Simulation summary

compound, space group, case, method, remark, isotropic component of the tin-119 hyperfine tensor [MHz], A_dip(¹¹⁹Sn) (A∥ = A_iso + 2A_dip) [MHz]
rutile SnO2, P42/mnm, "Cd on Sn's site, charge +1, spin 3/2, about C1 symmetry, nucleus: Sn with 6 O at 1.99 to 2.11 Å, 2.11 Å from the atom with the most spin", HSE06, the isotropic part lacks core polarization, 51.5, 1.68